Relaxed structures from a DFT study of an In dangling bond (backed by two P and one O) near the interface of Al2O3 on In-terminated InP(001)

They can include metastable forms and reference structures, such as a clean host or a free molecule. Learned potentials proposed many of the starting structures, and made any amorphous part.

A reaction's end (Al58ClH2In56O98P48, net moment 1 μB), relaxed in HSE06:
263
Lattice="11.8136 0 0 0 11.8136 0 0.3338 0.4991 31.6408" pbc="T T T"
In 6.436 5.702 0.018
In 0.51 0.12 0.079
O 7.873 10.813 0.108
In 8.982 3.053 0.155
In 2.746 3.311 0.238
In 11.49 6.304 0.175
In 6.072 0.018 0.437
In 8.92 9.215 0.906
In 2.933 9.082 0.991
P 4.516 4.74 1.561
P 7.415 1.765 1.702
P 10.287 4.644 1.698
P 1.538 1.704 1.821
P 1.356 7.41 1.846
P 7.314 7.473 1.772
P 10.636 10.767 1.86
P 4.546 10.627 2.041
In 5.898 3.262 3.143
In 8.965 0.3 3.203
In 11.819 3.191 3.183
In 3.061 6.068 3.215
In 8.846 6.086 3.253
In 0.042 9.106 3.314
In 2.972 0.323 3.381
In 5.974 8.981 3.365
P 4.534 1.774 4.735
P 10.366 1.77 4.741
P 1.541 4.618 4.676
P 7.377 4.636 4.732
P 10.355 7.58 4.707
P 7.496 10.566 4.675
P 4.418 7.578 4.776
P 1.545 10.558 4.785
In 0.069 6.123 6.148
In 5.995 0.223 6.157
In 11.839 0.248 6.187
In 3.001 3.186 6.205
In 8.88 3.201 6.215
In 5.94 6.121 6.221
In 8.921 9.088 6.191
In 2.997 9.095 6.258
P 10.394 4.676 7.649
P 1.522 1.706 7.667
P 7.43 1.698 7.678
P 4.464 4.653 7.69
P 1.5 7.601 7.675
P 7.425 7.625 7.662
P 4.504 10.587 7.662
P 10.38 10.57 7.667
In 3.005 0.232 9.137
In 8.912 0.231 9.149
In 5.953 3.179 9.147
In 11.855 3.19 9.13
In 2.985 6.132 9.139
In 8.928 6.157 9.121
In 5.952 9.099 9.143
In 11.838 9.085 9.143
P 4.471 1.712 10.618
P 10.392 1.715 10.614
P 1.497 4.68 10.615
P 7.457 4.673 10.585
P 4.475 7.596 10.596
P 10.383 7.607 10.639
P 1.501 10.575 10.597
P 7.428 10.572 10.613
In 2.95 9.049 12.027
In 11.854 0.234 12.103
In 5.979 0.261 12.086
In 2.98 3.202 12.059
In 8.933 3.22 12.076
In 5.987 6.142 12.065
In 11.854 6.13 12.135
In 8.883 9.084 12.086
P 4.446 10.53 13.431
P 7.461 1.768 13.543
P 4.516 4.638 13.51
P 10.332 10.578 13.548
P 1.497 1.768 13.556
P 10.381 4.659 13.629
P 1.503 7.637 13.603
P 7.431 7.603 13.579
In 3.083 6.143 14.945
In 3.014 12.027 14.871
In 8.906 0.288 15.042
In 5.944 9.165 14.953
In 11.779 3.13 15.133
In 5.956 3.184 15.053
In 8.92 6.156 15.116
In 11.719 9.062 15.055
P 1.385 10.735 16.346
P 4.704 1.368 16.388
P 1.771 4.511 16.415
P 7.233 10.783 16.424
P 4.552 7.601 16.461
P 7.446 4.593 16.596
P 10.436 7.534 16.64
P 10.42 1.602 16.659
In 2.871 9.114 17.492
In 8.748 9.14 17.486
In 3.102 2.711 17.641
In 6.332 6.418 17.92
In 0.335 0.377 18.203
In 8.773 2.892 18.216
H 10.009 6.521 18.426
O 1.46 7.811 18.378
In 1.464 5.797 18.481
O 7.183 8.154 18.526
In 5.989 12.057 18.471
O 1.48 2.021 18.797
O 7.697 1.26 19.161
O 4.376 3.288 19.169
O 2.532 10.071 19.331
O 8.57 10.182 19.368
Cl 9.394 5.909 19.454
O 3.26 5.928 19.723
O 4.23 0.639 19.757
O 5.54 10.211 19.798
O 5.956 5.85 19.933
Al 1.163 8.718 19.855
Al 7.066 9.271 19.894
O 0.709 4.582 19.987
Al 4.557 4.775 20.019
O 11.31 9.292 19.992
O 11.483 11.755 20.101
Al 1.101 2.877 20.286
Al 10.041 10.624 20.319
Al 3.854 10.789 20.303
Al 4.344 2.184 20.762
O 11.998 7.117 20.841
Al 7.913 1.369 20.956
O 11.367 2.449 21.012
O 6.213 2.155 21.124
O 2.386 8.349 21.128
Al 3.063 6.787 21.249
O 9.486 0.435 21.345
O 2.574 2.895 21.261
Al 0.43 5.538 21.441
O 7.122 8.214 21.365
Al 6.179 6.687 21.524
O 4.719 3.994 21.598
Al 10.932 8.379 21.574
O 8.504 3.048 21.657
O 9.524 9.592 21.675
Al 11.321 0.766 21.793
O 3.142 10.667 22.004
Al 10.223 3.252 22.14
Al 6.675 3.638 22.122
O 2.109 5.607 22.196
O 4.537 6.849 22.164
O 7.26 11.925 22.15
O 4.247 1.17 22.365
O 10.876 4.902 22.381
O 6.903 5.409 22.527
O 1.191 0.897 22.556
Al 3.038 4.03 22.632
O 9.825 7.397 22.644
Al 2.159 9.268 22.644
Al 8.412 8.569 22.688
O 0.342 9.132 22.677
Al 5.919 1.04 22.828
Al 8.919 11.479 23.011
Al 2.816 12.144 23.004
O 10.81 11.476 23.241
O 10.922 2.321 23.471
O 6.476 2.646 23.569
Al 10.196 6.021 23.655
O 1.564 3.701 23.784
O 2.86 8.079 23.797
O 4.117 4.708 23.903
O 8.477 9.966 23.885
Al 0.965 2.025 23.965
Al 3.773 6.522 24.017
O 7.557 7.682 24.02
Al 11.766 10.253 24.009
O 8.775 1.087 24.157
Al 7.181 5.989 24.237
O 1.781 10.324 24.273
O 8.885 5.177 24.443
O 6.098 0.415 24.598
O 2.74 1.224 24.553
O 11.673 6.344 24.597
Al 7.281 1.711 24.805
Al 1.13 5.082 24.882
O 5.273 6.818 24.884
Al 10.225 1.625 25.111
Al 2.372 8.947 25.264
Al 8.126 8.937 25.303
O 12.009 1.401 25.42
Al 5.002 4.527 25.414
O 6.739 4.741 25.413
O 2.567 5.928 25.398
O 10.968 9.557 25.416
O 6.318 9.551 25.606
O 9.407 7.575 25.755
Al 8.465 4.117 25.909
Al 11.326 7.758 25.881
O 10.158 3.31 25.994
Al 3.649 1.38 26.072
Al 5.374 8.144 26.072
Al 6.042 11.23 26.072
O 7.779 2.483 26.245
O 4.575 2.942 26.151
O 1.211 8.295 26.388
O 3.696 8.725 26.378
O 9.685 0.455 26.505
O 0.994 4.27 26.464
O 4.532 11.805 26.753
O 8.557 9.707 26.902
Al 10.231 10.509 26.891
Al 0.712 0.964 27.006
O 4.465 5.303 27.023
Al 2.582 5.067 27.155
O 11.062 6.529 27.206
Al 9.297 6.637 27.243
O 12.027 11.165 27.248
O 2.352 1.423 27.315
Al 11.37 3.579 27.256
O 6.534 7.439 27.262
O 8.61 5.044 27.445
O 6.898 12.077 27.419
Al 8.387 1.283 27.603
Al 2.567 8.067 27.759
Al 4.776 3.627 27.909
O 11.506 1.984 28.055
O 1.898 6.408 28.118
Al 5.526 6.311 28.279
Al 7.639 8.848 28.262
O 3.036 3.775 28.374
O 10.789 9.418 28.423
O 4.128 7.526 28.549
Al 5.356 12.16 28.544
O 4.851 2.061 28.644
Al 12.057 6.122 28.566
O 6.074 9.666 28.642
O 6.127 4.613 28.651
O 8.822 7.466 28.667
O 8.529 2.676 28.758
O 11.646 4.421 28.831
Al 0.385 10.358 28.778
Al 3.033 1.906 28.947
Al 7.855 4.25 28.918
O 1.974 9.513 28.855
O 9.187 12.129 29.054
O 3.661 11.931 29.338
Al 10.642 1.214 29.43
Al 5.151 8.537 29.574
Al 9.995 8.394 29.679
O 11.459 7.102 29.819
O 8.464 9.538 29.759
O 6.086 7.072 29.946
O 11.774 11.7 29.909
Al 3.002 10.488 29.968
Al 8.017 11.199 29.993
O 6.421 12.021 30.03
O 1.709 2.134 30.148
Al 0.549 3.481 30.185
O 8.094 4.821 30.629
O 10.883 2.484 30.73
O 4.146 9.355 30.712
H 4.251 3.03 30.854
O 1.267 4.721 31.207
O 10.359 8.437 31.43
O 2.103 10.826 31.43

A reaction's end (Al58ClH2In56O98P48, net moment 1 μB), relaxed in HSE06:
263
Lattice="11.8136 0 0 0 11.8136 0 0.3338 0.4991 31.6408" pbc="T T T"
In 6.417 5.707 0.015
In 0.497 0.122 0.083
O 7.867 10.827 0.117
In 8.968 3.064 0.162
In 2.736 3.315 0.24
In 11.492 6.301 0.179
In 6.063 0.026 0.447
In 8.907 9.216 0.904
In 2.917 9.082 0.981
P 4.506 4.738 1.554
P 7.407 1.769 1.701
P 10.281 4.644 1.696
P 1.53 1.704 1.816
P 1.352 7.406 1.841
P 7.301 7.473 1.761
P 10.627 10.766 1.853
P 4.533 10.621 2.031
In 5.887 3.26 3.137
In 8.957 0.297 3.196
In 11.808 3.185 3.18
In 3.053 6.063 3.211
In 8.834 6.082 3.244
In 11.846 9.102 3.302
In 2.963 0.317 3.374
In 5.961 8.975 3.357
P 4.528 1.765 4.72
P 10.358 1.761 4.734
P 1.536 4.608 4.665
P 7.369 4.628 4.718
P 10.349 7.572 4.689
P 7.49 10.557 4.659
P 4.412 7.568 4.767
P 1.54 10.546 4.769
In 5.989 0.212 6.141
In 11.875 6.113 6.13
In 11.833 0.232 6.172
In 2.994 3.172 6.192
In 8.867 3.19 6.204
In 5.933 6.107 6.209
In 2.987 9.082 6.247
In 8.916 9.075 6.174
P 1.52 1.686 7.646
P 10.387 4.665 7.626
P 7.425 7.608 7.639
P 10.379 10.549 7.649
P 4.498 10.575 7.64
P 7.422 1.681 7.663
P 4.462 4.633 7.674
P 1.494 7.583 7.658
In 3.003 0.215 9.12
In 8.906 0.206 9.125
In 5.942 3.155 9.138
In 11.846 3.172 9.095
In 2.976 6.107 9.119
In 8.924 6.142 9.104
In 5.95 9.082 9.11
In 11.834 9.064 9.13
P 4.464 1.686 10.611
P 10.391 1.693 10.576
P 1.49 4.645 10.586
P 7.458 4.651 10.563
P 4.478 7.576 10.558
P 10.378 7.586 10.629
P 1.506 10.548 10.579
P 7.424 10.543 10.585
In 2.95 3.164 12.048
In 8.927 3.179 12.045
In 5.983 6.126 12.028
In 2.971 9.026 12.002
In 5.981 0.224 12.066
In 11.857 0.222 12.067
In 11.854 6.095 12.106
In 8.872 9.061 12.069
P 4.463 10.49 13.428
P 7.461 1.728 13.519
P 4.497 4.627 13.461
P 10.3 10.601 13.51
P 1.488 1.721 13.564
P 10.412 4.582 13.604
P 1.537 7.583 13.565
P 7.415 7.578 13.576
In 11.809 9.127 14.893
In 3.019 11.974 14.872
In 5.893 3.128 14.968
In 8.811 5.962 15.001
In 3.124 6.122 14.959
In 5.925 9.13 14.991
In 8.947 0.337 15.077
In 11.717 3 15.172
P 10.25 7.675 16.337
P 1.398 10.658 16.349
P 4.715 1.333 16.373
P 1.792 4.425 16.36
P 7.237 10.794 16.42
P 4.57 7.558 16.547
P 7.357 4.516 16.552
P 10.519 1.439 16.777
H 10.999 6.999 17.317
In 2.855 9.062 17.569
In 8.745 9.231 17.574
In 3.134 2.661 17.653
In 8.784 2.843 17.942
In 6.424 6.41 17.962
In 1.614 5.664 18.435
O 1.371 7.712 18.389
In 6.076 0.306 18.464
O 7.306 8.121 18.637
In 0.936 11.752 18.635
O 1.579 1.917 18.882
O 7.761 1.423 19.171
O 4.378 3.33 19.177
Cl 9.541 4.794 19.217
O 2.634 10.381 19.205
O 8.545 10.269 19.429
O 3.314 5.976 19.716
O 4.345 0.713 19.77
O 5.572 10.219 19.837
Al 0.816 8.319 19.91
O 0.807 4.566 20.006
Al 4.598 4.806 20.028
O 6.005 5.864 19.969
O 11.13 9.202 19.971
Al 7.079 9.294 19.956
Al 1.135 2.844 20.308
Al 3.945 10.878 20.311
O 11.594 11.631 20.337
Al 10.022 10.681 20.391
Al 4.374 2.231 20.789
O 11.807 7.055 20.897
Al 7.936 1.431 20.979
O 11.391 2.447 21.016
O 2.25 8.353 21.004
O 6.229 2.2 21.16
Al 3.067 6.839 21.233
O 2.597 2.892 21.305
O 9.501 0.477 21.357
O 7.105 8.245 21.427
Al 0.425 5.485 21.454
O 4.72 4.032 21.611
Al 6.183 6.706 21.553
O 8.501 3.057 21.741
Al 10.793 8.401 21.654
O 9.461 9.657 21.752
Al 11.33 0.799 21.895
O 3.14 10.664 21.97
Al 10.23 3.259 22.122
Al 6.705 3.667 22.166
O 2.105 5.651 22.172
O 4.529 6.909 22.152
O 7.269 11.956 22.152
O 4.26 1.146 22.372
O 10.873 4.902 22.416
O 1.211 0.907 22.602
Al 3.04 4.065 22.631
O 6.888 5.441 22.577
Al 2.1 9.291 22.56
O 9.731 7.41 22.689
O 0.279 9.139 22.661
Al 5.928 1.064 22.844
Al 8.338 8.614 22.765
Al 8.9 11.501 23.039
Al 2.826 12.129 23.026
O 10.781 11.5 23.311
O 10.938 2.297 23.444
O 6.45 2.675 23.606
Al 10.168 6.025 23.67
O 2.806 8.09 23.717
O 1.558 3.74 23.782
O 4.103 4.742 23.908
O 8.435 10.007 23.947
Al 1.006 2.048 23.991
Al 3.75 6.553 24.018
Al 11.747 10.263 24.021
O 7.516 7.72 24.089
O 8.761 1.126 24.167
O 1.764 10.34 24.221
Al 7.152 6.024 24.285
O 8.86 5.209 24.476
O 6.101 0.431 24.611
O 2.753 1.238 24.569
O 11.649 6.372 24.596
Al 7.27 1.738 24.832
Al 1.114 5.117 24.887
O 5.247 6.849 24.887
Al 10.23 1.636 25.104
Al 2.35 8.951 25.207
O 12.017 1.449 25.437
Al 4.988 4.535 25.416
O 6.719 4.764 25.445
O 2.547 5.974 25.39
Al 8.103 8.963 25.361
O 10.953 9.572 25.426
O 6.304 9.577 25.645
O 9.392 7.604 25.786
Al 8.457 4.136 25.925
Al 11.306 7.779 25.892
O 10.154 3.33 25.981
Al 3.646 1.395 26.096
Al 5.359 8.167 26.086
Al 6.036 11.256 26.089
O 4.565 2.956 26.156
O 7.768 2.509 26.271
O 3.673 8.754 26.324
O 1.199 8.317 26.355
O 9.682 0.476 26.503
O 0.991 4.296 26.463
O 4.527 11.822 26.773
O 8.553 9.736 26.94
Al 10.225 10.533 26.904
Al 0.704 0.988 27.022
O 4.449 5.32 27.017
Al 2.574 5.092 27.161
O 11.057 6.545 27.211
O 12.018 11.186 27.246
O 2.346 1.44 27.332
Al 11.363 3.599 27.252
Al 9.292 6.652 27.263
O 6.544 7.451 27.254
O 6.893 12.103 27.43
O 8.614 5.055 27.462
Al 8.386 1.299 27.613
Al 2.557 8.102 27.722
Al 4.766 3.646 27.912
O 11.491 2.008 28.058
O 1.894 6.443 28.108
Al 5.527 6.325 28.264
Al 7.646 8.864 28.292
O 3.028 3.8 28.378
O 10.792 9.43 28.428
O 4.135 7.568 28.487
O 4.843 2.084 28.65
O 6.124 4.625 28.637
Al 12.058 6.141 28.569
Al 5.353 12.186 28.56
O 8.821 7.478 28.69
O 6.086 9.676 28.665
O 8.537 2.687 28.773
O 11.647 4.439 28.827
O 1.974 9.539 28.83
Al 0.381 10.38 28.779
Al 7.849 4.257 28.926
Al 3.027 1.927 28.965
O 9.183 12.136 29.053
Al 10.629 1.238 29.435
O 3.662 11.951 29.355
Al 5.138 8.545 29.565
Al 10.005 8.406 29.693
O 11.462 7.118 29.823
O 8.475 9.552 29.783
O 6.052 7.069 29.939
O 11.766 11.723 29.903
Al 2.995 10.501 29.961
Al 8.015 11.213 30.003
O 6.421 12.04 30.036
O 1.695 2.151 30.149
Al 0.538 3.498 30.189
O 8.078 4.83 30.633
O 10.873 2.503 30.733
O 4.124 9.353 30.699
H 4.228 3.026 30.844
O 1.262 4.738 31.205
O 10.365 8.441 31.443
O 2.083 10.824 31.418

A reaction's end (Al58ClHIn56O98P48), relaxed in HSE06:
262
Lattice="11.8136 0 0 0 11.8136 0 0.3338 0.4991 31.6408" pbc="T T T"
In 6.436 5.707 0.018
In 0.513 0.134 0.072
O 7.869 10.818 0.102
In 8.985 3.059 0.157
In 2.746 3.317 0.238
In 11.491 6.31 0.176
In 6.072 0.028 0.432
In 8.917 9.222 0.901
In 2.933 9.094 0.987
P 4.514 4.747 1.569
P 7.414 1.771 1.705
P 10.287 4.652 1.704
P 1.535 1.714 1.826
P 1.356 7.422 1.847
P 7.313 7.481 1.777
P 10.633 10.774 1.861
P 4.546 10.638 2.043
In 5.896 3.267 3.148
In 8.963 0.304 3.208
In 11.816 3.199 3.191
In 3.055 6.078 3.222
In 8.843 6.092 3.26
In 0.037 9.114 3.318
In 2.969 0.33 3.386
In 5.971 8.989 3.369
P 4.528 1.783 4.746
P 1.533 4.63 4.689
P 7.371 4.643 4.741
P 10.352 7.588 4.718
P 7.49 10.575 4.688
P 10.359 1.778 4.751
P 4.413 7.588 4.784
P 1.54 10.567 4.794
In 5.987 0.231 6.172
In 11.832 0.256 6.195
In 2.993 3.196 6.216
In 8.87 3.207 6.227
In 5.932 6.128 6.229
In 11.873 6.131 6.167
In 8.915 9.094 6.202
In 2.99 9.102 6.269
P 1.511 1.716 7.681
P 7.42 1.707 7.699
P 4.454 4.666 7.706
P 10.375 4.685 7.67
P 1.497 7.611 7.694
P 7.416 7.632 7.676
P 4.494 10.595 7.682
P 10.373 10.579 7.68
In 11.839 3.196 9.144
In 8.905 6.164 9.147
In 2.991 0.241 9.152
In 8.902 0.233 9.165
In 5.939 3.191 9.165
In 2.98 6.143 9.165
In 5.943 9.102 9.159
In 11.835 9.098 9.158
P 4.454 1.723 10.636
P 10.379 1.716 10.634
P 1.477 4.69 10.629
P 7.423 4.69 10.623
P 4.47 7.61 10.631
P 10.373 7.621 10.65
P 1.491 10.587 10.625
P 7.42 10.57 10.636
In 11.839 0.242 12.135
In 5.96 0.261 12.093
In 2.949 3.205 12.074
In 8.912 3.223 12.084
In 5.957 6.154 12.129
In 11.84 6.151 12.15
In 2.948 9.069 12.06
In 8.879 9.084 12.111
P 4.426 4.669 13.55
P 4.44 10.553 13.474
P 1.48 1.774 13.588
P 7.436 1.769 13.552
P 10.374 4.654 13.626
P 7.456 7.598 13.634
P 1.496 7.65 13.621
P 10.321 10.576 13.589
In 3.008 0.244 14.921
In 5.863 3.164 15.007
In 5.949 9.174 14.972
In 8.889 0.296 15.051
In 2.963 6.115 15.055
In 11.736 9.064 15.086
In 11.84 3.219 15.16
In 8.932 6.101 15.151
P 4.588 7.57 16.437
P 1.395 10.727 16.38
P 4.603 1.489 16.451
P 7.33 4.591 16.549
P 7.251 10.779 16.462
P 10.42 1.638 16.64
P 1.518 4.714 16.613
P 10.466 7.497 16.685
In 2.898 9.041 17.45
In 8.783 9.124 17.53
In 3.02 2.963 17.666
In 8.673 2.909 17.949
In 6.302 6.428 17.987
In 0.341 0.422 18.201
O 1.431 7.873 18.375
In 6.005 0.327 18.459
In 0.299 6.121 18.491
O 7.259 8.118 18.584
O 1.502 2.026 18.791
O 7.752 1.419 19.125
O 4.416 3.29 19.167
Cl 9.619 4.85 19.165
O 2.658 10.076 19.302
O 8.614 10.216 19.359
O 3.428 5.989 19.678
O 4.288 0.647 19.752
Al 1.284 8.92 19.764
O 5.619 10.241 19.81
Al 7.121 9.284 19.922
O 0.791 4.6 19.95
Al 4.601 4.788 20.015
O 6.087 5.777 19.972
O 11.403 9.319 20.013
O 11.517 11.769 20.096
Al 1.125 2.909 20.261
Al 10.088 10.633 20.333
Al 3.943 10.805 20.313
O 11.726 6.934 20.658
Al 4.358 2.196 20.754
Al 7.947 1.405 20.953
O 11.393 2.457 20.991
O 6.232 2.147 21.115
O 2.257 8.288 21.112
Al 3.092 6.779 21.151
O 9.505 0.433 21.324
O 2.594 2.892 21.257
Al 0.453 5.485 21.422
O 7.138 8.211 21.378
Al 6.193 6.683 21.538
Al 10.938 8.32 21.518
O 4.745 3.982 21.599
O 9.539 9.53 21.618
O 8.518 3.038 21.678
Al 11.345 0.79 21.8
O 3.145 10.623 21.977
Al 10.244 3.251 22.118
Al 6.673 3.645 22.119
O 4.539 6.889 22.15
O 7.288 11.932 22.13
O 2.119 5.633 22.16
O 4.264 1.123 22.342
O 10.922 4.871 22.419
O 1.215 0.884 22.547
Al 3.051 4.049 22.608
O 6.904 5.408 22.554
O 9.829 7.367 22.642
Al 2.136 9.229 22.626
Al 8.438 8.548 22.685
O 0.319 9.031 22.688
Al 5.937 1.037 22.81
Al 8.928 11.492 23.003
Al 2.828 12.109 22.994
O 10.821 11.439 23.197
O 10.943 2.275 23.432
O 6.481 2.641 23.56
Al 10.218 6.003 23.654
O 1.58 3.705 23.769
O 2.868 8.084 23.789
O 4.125 4.726 23.879
O 8.505 9.96 23.86
Al 1.001 2.018 23.952
Al 3.788 6.538 23.968
O 7.565 7.686 24.026
Al 11.748 10.205 23.978
O 8.793 1.086 24.153
Al 7.206 5.989 24.246
O 1.764 10.311 24.231
O 2.758 1.214 24.538
O 8.9 5.178 24.453
O 6.123 0.408 24.584
O 11.685 6.346 24.605
Al 7.294 1.714 24.794
Al 1.147 5.084 24.873
O 5.269 6.81 24.888
Al 10.243 1.631 25.102
Al 2.376 8.953 25.25
Al 8.139 8.943 25.294
O 12.027 1.416 25.41
Al 4.998 4.581 25.406
O 6.745 4.749 25.423
O 2.584 5.927 25.39
O 10.97 9.556 25.415
O 6.328 9.556 25.599
O 9.413 7.581 25.759
Al 8.472 4.119 25.91
Al 11.334 7.756 25.878
O 10.17 3.312 25.981
Al 3.66 1.403 26.06
O 4.568 2.977 26.137
Al 5.379 8.149 26.063
Al 6.052 11.237 26.064
O 7.789 2.483 26.237
O 1.219 8.304 26.381
O 3.703 8.742 26.367
O 9.7 0.462 26.499
O 1.004 4.276 26.458
O 4.545 11.827 26.742
O 8.566 9.717 26.894
Al 10.242 10.515 26.884
Al 0.721 0.973 26.997
O 4.47 5.327 27.033
Al 2.588 5.081 27.147
Al 11.38 3.588 27.247
O 11.069 6.537 27.209
Al 9.305 6.642 27.243
O 12.037 11.173 27.243
O 2.361 1.437 27.304
O 6.537 7.452 27.262
O 8.624 5.045 27.447
O 6.908 12.082 27.416
Al 8.396 1.288 27.595
Al 2.575 8.082 27.75
Al 4.782 3.645 27.898
O 11.515 1.993 28.049
O 1.905 6.422 28.113
Al 5.529 6.325 28.281
Al 7.646 8.858 28.254
O 3.041 3.789 28.371
O 10.798 9.427 28.421
O 4.133 7.549 28.546
Al 5.363 12.178 28.534
O 4.858 2.078 28.632
O 6.135 4.625 28.649
Al 12.067 6.132 28.566
O 6.088 9.68 28.646
O 8.827 7.473 28.665
O 8.537 2.682 28.752
O 11.656 4.429 28.825
Al 0.392 10.37 28.775
Al 3.039 1.923 28.936
Al 7.86 4.255 28.916
O 1.982 9.527 28.853
O 9.192 12.136 29.049
O 3.669 11.946 29.329
Al 10.645 1.225 29.422
Al 5.158 8.553 29.574
Al 10 8.403 29.675
O 11.465 7.109 29.82
O 8.473 9.547 29.754
O 11.778 11.712 29.905
O 6.084 7.082 29.951
Al 3.01 10.504 29.963
Al 8.016 11.206 29.984
O 6.424 12.038 30.024
O 1.718 2.146 30.145
Al 0.554 3.491 30.18
O 8.096 4.825 30.632
O 10.888 2.493 30.727
O 4.153 9.374 30.712
H 4.26 3.036 30.864
O 1.268 4.728 31.209
O 10.358 8.441 31.43
O 2.109 10.843 31.426
